Crystal & Method & Remark & Result \\
\hline
Ge7Sb10Se83 glass & r2SCAN+rVV10 & a learned potential made the glass & phonon heat capacity Cv(100 K) in the harmonic approximation 0.219 J/g·K; phonon heat capacity Cv(150 K) in the harmonic approximation 0.255 J/g·K; phonon heat capacity Cv(200 K) in the harmonic approximation 0.273 J/g·K; phonon heat capacity Cv(250 K) in the harmonic approximation 0.282 J/g·K; phonon heat capacity Cv(300 K) in the harmonic approximation 0.288 J/g·K; phonon heat capacity Cv(400 K) in the harmonic approximation 0.293 J/g·K \\
Ge41Si25Se29S5 glass & r2SCAN+rVV10 & a learned potential made the glass & phonon heat capacity Cv(100 K) in the harmonic approximation 0.230 J/g·K; phonon heat capacity Cv(150 K) in the harmonic approximation 0.293 J/g·K; phonon heat capacity Cv(200 K) in the harmonic approximation 0.331 J/g·K; phonon heat capacity Cv(250 K) in the harmonic approximation 0.353 J/g·K; phonon heat capacity Cv(300 K) in the harmonic approximation 0.367 J/g·K; phonon heat capacity Cv(400 K) in the harmonic approximation 0.383 J/g·K \\
81.5SnO2·8.7In2O3·9.8ZnO glass & r2SCAN+rVV10 & a learned potential made the glass & phonon heat capacity Cv(500 K) in the harmonic approximation 0.443 J/g·K; phonon heat capacity Cv(600 K) in the harmonic approximation 0.458 J/g·K \\
22.7Lu2O3·41.7HfO2·35.6TiO2 glass & r2SCAN+rVV10 & a learned potential made the glass & phonon heat capacity Cv(100 K) in the harmonic approximation 0.136 J/g·K; phonon heat capacity Cv(150 K) in the harmonic approximation 0.201 J/g·K; phonon heat capacity Cv(200 K) in the harmonic approximation 0.252 J/g·K; phonon heat capacity Cv(250 K) in the harmonic approximation 0.290 J/g·K; phonon heat capacity Cv(300 K) in the harmonic approximation 0.318 J/g·K; phonon heat capacity Cv(400 K) in the harmonic approximation 0.353 J/g·K \\
amorphous Al82La18 oxide & r2SCAN+rVV10 & a learned potential made the glass & phonon heat capacity Cv(500 K) in the harmonic approximation 0.745 J/g·K; phonon heat capacity Cv(600 K) in the harmonic approximation 0.781 J/g·K \\
amorphous Zr58Al42 oxide & r2SCAN+rVV10 & a learned potential made the glass & phonon heat capacity Cv(500 K) in the harmonic approximation 0.653 J/g·K; phonon heat capacity Cv(600 K) in the harmonic approximation 0.680 J/g·K \\
In11Si21Te68 glass & r2SCAN+rVV10 & a learned potential made the glass & phonon heat capacity Cv(500 K) in the harmonic approximation 0.232 J/g·K; phonon heat capacity Cv(600 K) in the harmonic approximation 0.233 J/g·K \\
Mg70Ag15Cu15 glass & DFT (r2SCAN) & a learned potential made the glass & phonon heat capacity Cv(100 K) in the harmonic approximation 0.361 J/g·K; phonon heat capacity Cv(150 K) in the harmonic approximation 0.458 J/g·K; phonon heat capacity Cv(200 K) in the harmonic approximation 0.506 J/g·K; phonon heat capacity Cv(250 K) in the harmonic approximation 0.531 J/g·K; phonon heat capacity Cv(300 K) in the harmonic approximation 0.546 J/g·K; phonon heat capacity Cv(400 K) in the harmonic approximation 0.562 J/g·K \\
Sb16Te64Se20 glass & r2SCAN+rVV10 & a learned potential made the glass & phonon heat capacity Cv(100 K) in the harmonic approximation 0.178 J/g·K; phonon heat capacity Cv(150 K) in the harmonic approximation 0.196 J/g·K; phonon heat capacity Cv(200 K) in the harmonic approximation 0.203 J/g·K; phonon heat capacity Cv(250 K) in the harmonic approximation 0.206 J/g·K; phonon heat capacity Cv(300 K) in the harmonic approximation 0.208 J/g·K; phonon heat capacity Cv(400 K) in the harmonic approximation 0.210 J/g·K \\
Zr67Cu33 glass & DFT (r2SCAN) & a learned potential made the glass & phonon heat capacity Cv(100 K) in the harmonic approximation 0.218 J/g·K; phonon heat capacity Cv(150 K) in the harmonic approximation 0.259 J/g·K; phonon heat capacity Cv(200 K) in the harmonic approximation 0.277 J/g·K; phonon heat capacity Cv(250 K) in the harmonic approximation 0.286 J/g·K; phonon heat capacity Cv(300 K) in the harmonic approximation 0.291 J/g·K; phonon heat capacity Cv(400 K) in the harmonic approximation 0.297 J/g·K \\
amorphous Ta41Hf27Zr27Al5 oxide & r2SCAN+rVV10 & a learned potential made the glass & phonon heat capacity Cv(500 K) in the harmonic approximation 0.383 J/g·K; phonon heat capacity Cv(600 K) in the harmonic approximation 0.397 J/g·K \\
Ge12Sb22Se13S53 glass & r2SCAN+rVV10 & a learned potential made the glass & phonon heat capacity Cv(100 K) in the harmonic approximation 0.236 J/g·K; phonon heat capacity Cv(150 K) in the harmonic approximation 0.296 J/g·K; phonon heat capacity Cv(200 K) in the harmonic approximation 0.330 J/g·K; phonon heat capacity Cv(250 K) in the harmonic approximation 0.351 J/g·K; phonon heat capacity Cv(300 K) in the harmonic approximation 0.363 J/g·K; phonon heat capacity Cv(400 K) in the harmonic approximation 0.377 J/g·K \\
Co65Zr13B22 glass & DFT (r2SCAN) & a learned potential made the glass & phonon heat capacity Cv(500 K) in the harmonic approximation 0.447 J/g·K; phonon heat capacity Cv(600 K) in the harmonic approximation 0.455 J/g·K \\
amorphous As44Sb17Si9Se30 & r2SCAN+rVV10 & a learned potential made the glass & phonon heat capacity Cv(100 K) in the harmonic approximation 0.210 J/g·K; phonon heat capacity Cv(150 K) in the harmonic approximation 0.252 J/g·K; phonon heat capacity Cv(200 K) in the harmonic approximation 0.274 J/g·K; phonon heat capacity Cv(250 K) in the harmonic approximation 0.286 J/g·K; phonon heat capacity Cv(300 K) in the harmonic approximation 0.293 J/g·K; phonon heat capacity Cv(400 K) in the harmonic approximation 0.301 J/g·K \\
Ge40As17Se43 glass & r2SCAN+rVV10 & a learned potential made the glass & phonon heat capacity Cv(100 K) in the harmonic approximation 0.224 J/g·K; phonon heat capacity Cv(150 K) in the harmonic approximation 0.271 J/g·K; phonon heat capacity Cv(200 K) in the harmonic approximation 0.293 J/g·K; phonon heat capacity Cv(250 K) in the harmonic approximation 0.305 J/g·K; phonon heat capacity Cv(300 K) in the harmonic approximation 0.312 J/g·K; phonon heat capacity Cv(400 K) in the harmonic approximation 0.319 J/g·K \\
80Ta2O5·14Y2O3·6Al2O3 glass & r2SCAN+rVV10 & a learned potential made the glass & phonon heat capacity Cv(100 K) in the harmonic approximation 0.135 J/g·K; phonon heat capacity Cv(150 K) in the harmonic approximation 0.197 J/g·K; phonon heat capacity Cv(200 K) in the harmonic approximation 0.246 J/g·K; phonon heat capacity Cv(250 K) in the harmonic approximation 0.283 J/g·K; phonon heat capacity Cv(300 K) in the harmonic approximation 0.311 J/g·K; phonon heat capacity Cv(400 K) in the harmonic approximation 0.348 J/g·K \\
Ge12Te38Se50 glass & r2SCAN+rVV10 & a learned potential made the glass & phonon heat capacity Cv(500 K) in the harmonic approximation 0.254 J/g·K; phonon heat capacity Cv(600 K) in the harmonic approximation 0.255 J/g·K \\
70.1HfO2·29.9Al2O3 glass & r2SCAN+rVV10 & a learned potential made the glass & phonon heat capacity Cv(100 K) in the harmonic approximation 0.133 J/g·K; phonon heat capacity Cv(150 K) in the harmonic approximation 0.207 J/g·K; phonon heat capacity Cv(200 K) in the harmonic approximation 0.270 J/g·K; phonon heat capacity Cv(250 K) in the harmonic approximation 0.319 J/g·K; phonon heat capacity Cv(300 K) in the harmonic approximation 0.356 J/g·K; phonon heat capacity Cv(400 K) in the harmonic approximation 0.406 J/g·K \\
amorphous Hf36Al35Zr29 oxynitride with 38% N & r2SCAN+rVV10 & a learned potential made the glass & phonon heat capacity Cv(500 K) in the harmonic approximation 0.447 J/g·K; phonon heat capacity Cv(600 K) in the harmonic approximation 0.465 J/g·K \\
amorphous Hf75Mg25 oxide & r2SCAN+rVV10 & a learned potential made the glass & phonon heat capacity Cv(500 K) in the harmonic approximation 0.365 J/g·K; phonon heat capacity Cv(600 K) in the harmonic approximation 0.377 J/g·K \\
Sb44Se56 glass & r2SCAN+rVV10 & a learned potential made the glass & phonon heat capacity Cv(500 K) in the harmonic approximation 0.252 J/g·K; phonon heat capacity Cv(600 K) in the harmonic approximation 0.253 J/g·K \\
Hf0.65Al0.2Si0.15O0.76N0.76 glass & r2SCAN+rVV10 & a learned potential made the glass & phonon heat capacity Cv(100 K) in the harmonic approximation 0.119 J/g·K; phonon heat capacity Cv(150 K) in the harmonic approximation 0.179 J/g·K; phonon heat capacity Cv(200 K) in the harmonic approximation 0.229 J/g·K; phonon heat capacity Cv(250 K) in the harmonic approximation 0.269 J/g·K; phonon heat capacity Cv(300 K) in the harmonic approximation 0.299 J/g·K; phonon heat capacity Cv(400 K) in the harmonic approximation 0.341 J/g·K \\
Si0.57B0.31Al0.12O0.597N0.792 glass & r2SCAN+rVV10 & a learned potential made the glass & phonon heat capacity Cv(500 K) in the harmonic approximation 1.03 J/g·K; phonon heat capacity Cv(600 K) in the harmonic approximation 1.12 J/g·K \\
amorphous Nb55Si45 oxide & r2SCAN+rVV10 & a learned potential made the glass; the cells have voids & phonon heat capacity Cv(100 K) in the harmonic approximation 0.219 J/g·K; phonon heat capacity Cv(150 K) in the harmonic approximation 0.332 J/g·K; phonon heat capacity Cv(200 K) in the harmonic approximation 0.422 J/g·K; phonon heat capacity Cv(250 K) in the harmonic approximation 0.494 J/g·K; phonon heat capacity Cv(300 K) in the harmonic approximation 0.551 J/g·K; phonon heat capacity Cv(400 K) in the harmonic approximation 0.632 J/g·K \\